Calculated properties

TiTeSe4O12 [P-1] by r²SCAN → ρ<sub>calc</sub> 4.183 g/cc, average nearest-neighbor distance 1.747 Å, lattice parameter a 4.817 Å, lattice parameter b 6.952 Å, unit-cell parameter c 8.623 Å, average bond length from Te to its 6 closest atoms 2.161 Å
CoPdZrSi<sub>2</sub> [F222, #22] by HISS → calculated band-gap energy 0.0 eV
MgLa2Y [P4mm] by GGA-PBEsol → θ<sub>D</sub> from elastic constants 211.4 K
Zr<sub>3</sub>SSe<sub>4</sub>Te [P3m1, #156], point defect V<sub>Te</sub> (q = 0), periodic cell with 36 atoms by GFN1-xTB (tight binding) → near-Fermi-level density of states (DOS, window half-width ≈ 0.4 eV) 1.430 states/eV per atom
Pt<sub>9</sub>AlSn<sub>2</sub> [P4/mmm, #123], point defect Al<sub>Sn</sub> (q = 0), periodic cell with 24 atoms by r²SCAN → average nearest-neighbor outward relaxation at the defect site -0.043 Å, maximum host-atom displacement Δr<sub>max</sub> 0.072 Å
RuCoNi [I4mm, #107], (110) face, slab thickness = 10.8 Å by HSE (remark: doubtful) → workfunction 4.3 eV
Li3LaAs2 [P-3m1], (10-10) surface, 18.7 Å film by HSE → electron affinity (EA) 3.5 eV
inverse spinel NiFe<sub>2</sub>O<sub>4</sub> [Imma, #74], point defect Cr<sub>Ni</sub>, 1/4 substitution by GGA-PBEsol (remark: doubtful) → energy of substitution -2.1 eV
post-perovskite MgSiO<sub>3</sub>, point defect Ag<sub>Mg</sub>, 1/12 substitution by LMBJ → total magnetic moment per cell 1 Bohr magnetons, largest single-site spin moment (m<sub>max</sub>) 0.508 Bohr magnetons
Ag<sub>5</sub>ZnSb [P4/mmm, #123] by PET-OMat-S (machine-learned potential) → compression modulus 71 GPa
Ba2PdAu3Zn4 [P-4m2], neutral Au-on-Zn antisite (site 3 of 3), 30-atom cell by BEEF-vdW → near-Fermi-level density of states (DOS, window half-width ≈ 0.4 eV) 0.444 states/eV per atom
ScIrGa<sub>2</sub>, (110) slab, approximately 8 Å thick, indexed in the ordered unit cell, with Y on the outermost Sc sites by mBEEF → near-Fermi-level density of states (DOS, window half-width ≈ 0.2 eV) 0.557 states/eV per atom
Nb<sub>5</sub>Si<sub>4</sub> [P6<sub>3</sub>/mcm, #193], point defect B<sub>i</sub> (q = 0), 36-atom cell, Nb-rich growth conditions by PET-MAD-S 1.6 (machine-learned potential) → E<sub>f</sub> 1.4 eV
Y<sub>6</sub>NiSn<sub>2</sub> [P-62m, #189], point defect Ni<sub>Sn</sub> (q = 0), periodic cell with 27 atoms by GAM (remark: doubtful) → total magnetic moment per cell 0.003 Bohr magnetons
beta-ZnP<sub>2</sub>, point defect Au<sub>P</sub> (site 4 of 4), 1/16 substitution by LDA (remark: doubtful: it includes the strain energy of another functional's geometry) → energy of substitution 2.0 eV
Bi2PoSe2 [R3m] by r2SCAN+D3(BJ) → formation energy -0.4 eV per atom
SrRh<sub>2</sub>B<sub>2</sub>N [I4/mmm, #139], point defect K<sub>Sr</sub>, 1/5 substitution by GGA-PBEsol → near-Fermi-level density of states (DOS, window half-width ≈ 0.4 eV) 0.339 states/eV per atom
Ba<sub>2</sub>IrO<sub>6</sub> [Fm-3m, #225], (110) face, slab thickness = 5.7 Å by r²SCAN → near-Fermi-level density of states (DOS, window half-width ≈ 0.2 eV) 0.762 states/eV per atom
Ta<sub>2</sub>IrNiSi<sub>4</sub> [Pm, #6] by r²SCAN → lattice parameter a 5.963 Å, lattice parameter b 2.911 Å, unit-cell parameter c 6.631 Å, ρ<sub>calc</sub> 10.46 g/cc, average nearest-neighbor distance 2.443 Å, average bond length from Ir to its 6 closest atoms 2.470 Å
MgScIr<sub>2</sub>Ga<sub>2</sub>, (11-20) slab, thickness ~9 Å, Ge replacing the outermost Ga atoms by vdW-DF-cx (remark: doubtful) → workfunction 4.2 eV
Ni<sub>2</sub>B [I4/mcm, #140], point defect Cd<sub>Ni</sub>, 1/16 substitution by rMS-RPBEl (remark: doubtful: it includes the strain energy of another functional's geometry) → energy of substitution 2.4 eV
Ba<sub>6</sub>Mg<sub>2</sub>In [Fmmm, #69], point defect V<sub>Ba</sub> (q = 0) (next to 9 Ba, 1 In and 3 Mg), periodic cell with 27 atoms by r²SCAN → near-Fermi-level density of states (DOS, window half-width ≈ 0.4 eV) 1.042 states/eV per atom
Ti [P6/mmm], Rh substituting for Ti (11-fold site), 1 in 36 by r²SCAN → near-Fermi-level density of states (DOS, window half-width ≈ 0.4 eV) 1.073 states/eV per atom
InAl<sub>2</sub>PAs<sub>2</sub> [P3m1, #156] by optB88-vdW → calculated largest spacing between adjacent energy levels near the Fermi level 0.911 eV, calculated occupied-unoccupied gap 0.911 eV
PdTeI [P4<sub>2</sub>/mmc, #131], (001) face, slab thickness = 5.6 Å by rMS-RPBEl (remark: doubtful: it includes the strain energy of another functional's geometry) → surface formation energy 0.1 J m⁻²
BaPb<sub>3</sub>S<sub>4</sub> [P4/mmm, #123] by r²SCAN → V/N 28 A^3/atom
NbMo3Se8 [P-6m2], As substituting for Se (site 2 of 4), 1 in 24 by LDA (remark: doubtful: it includes the strain energy of another functional's geometry) → energy of substitution 1.5 eV
TaW<sub>2</sub>S<sub>3</sub>Se<sub>3</sub> [Cm, #8] by mBEEF (remark: doubtful: it includes the strain energy of another functional's geometry) → formation energy -0.7 eV per atom
MgNiO<sub>3</sub> [Pnma, #62] by GGA-PBEsol → wavenumber of the lowest-lying optical phonon at the Brillouin zone centre (negative if imaginary) -94.99 1/cm
CoV [Pm-3m, #221], (110) face, slab thickness = 8.1 Å by optB88-vdW → workfunction 4.4 eV
TlSe-type InGaTe2 [I4/mcm], S substituting for Te, 25% S by N12 → calculated occupied-unoccupied gap 0.000 eV
V<sub>4</sub>Ru<sub>4</sub>Ir<sub>5</sub> [I4/m, #87] by HSE12s → calculated band-gap energy 0.0 eV